Crystal, Case, Theory, Remark, Result
bare (110) face of AlAs, "reaction H2Se(g) → SeH* + H* (dissociative adsorption; SeH goes to the Al atom and H to the As atom) at two bonded surface atoms (bare Al and bare As), lateral cell size 1.36 nm²", r²SCAN+rVV10, charges from the smooth valence density, Bader charge of the reacting As atom at the transition state -1.61 e; Bader charge of the reacting Al atom at the transition state 2.01 e; Bader charge of the reacting Se atom at the transition state -0.40 e; Bader charge of the reacting H atom at the transition state 0.07 e
a-InZnO (In:Zn = 5:1), "O atom (bonded to 3 In and 1 Zn at 2.11 to 2.23 Å), defect-free, melt-quenched sample 6", HSE06 on r²SCAN geometries, such values missed their lab check; a learned potential made the glass, quadrupole coupling C_Q of ¹⁷O 3.18 MHz